At the r²SCAN+rVV10 level, Ba<sub>3</sub>Te<sub>2</sub>S (space group P-3m1) shows an elastic constant (C11) of 61.5 GPa, an elastic constant (C12) of 20.1 GPa, an elastic constant (C13) of 27.1 GPa, an elastic constant (C33) of 54.0 GPa, an elastic constant (C44) of 29.9 GPa and an elastic constant (C14) of 10.6 GPa. According to DFT-r2SCAN, RhMgEu (space group P-62m) has a mean Bader charge (Eu) of 1.15 e, a mean Bader charge (Mg) of 1.36 e and a mean Bader charge (Rh) of -2.51 e.